{"formula": "CaSi₂", "sg": "R-3m, no. 166", "case": "rearranged defect that began as C on Ca's site", "xc": "RPBE", "remark": "not checked against measurements; a host atom left its site as it relaxed", "defect formation energy relative to the lowest-energy C site at the Ca-rich limit where a native defect becomes spontaneous [eV]": 3.62, "defect formation energy relative to the lowest-energy C site at the Si-rich limit where a native defect becomes spontaneous [eV]": 0.24, "E_f − E_f,min for C sites at mid-range chemical potentials [eV]": 1.93}